First-principles data

r²SCAN+rVV10 gives a surface Ir atom (bonded to H and 9 Ir; 1.2 Å below the adsorbate-free surface's top heavy atom) beside reacted CH2 (split into CH (on Ir and O) and H (on Ir)) on Ir(111)-(2×2)-O (θ = 1/4, fcc sites) (coverage 0.98 per nm²) (remark: other products may be lower) an interatomic distance between bonded Ir and H atoms of 1.59 Å, a smallest bonded Ir–Ir distance of 2.69 Å and a d_max(Ir–Ir) of 2.74 Å.